2H-MoSe2:Ta (P63/mmc, [Ta] = 6.7×10²⁰ cm⁻³, 4.17% of Mo sites), layered bulk crystal, periodic neutral dopants, pristine r2SCAN+rVV10 cell, no SOC; LAK on r²SCAN+rVV10 geometries (remark: not checked against measurements); rigid-band E_V − E_F of the undoped host at the same hole density: 0.292 eV; N(E_F) of the undoped host with rigid bands at the same hole concentration: 3.9e+21 per eV per cm³